Calculated properties

According to r2SCAN+rVV10, the band of the C-C stretch of CH bonded to two C and Hf (the lower in wavenumber of 2 such; 2 modes per cell) at the reacting site after the step O-H* + HfCp2Cl2 → O-Hf(C5H5)2Cl* + HCl on α-cristobalite SiO2(101) with 4.9 single silanols per nm² (1.6 nm² cell) (remark: the product may have lower forms) has an average interatomic distance in the bonds that stretch of 1.415 angstrom and a longitudinal interatomic force constant (Cartesian IFC) of the bond of 29.3 eV/Å².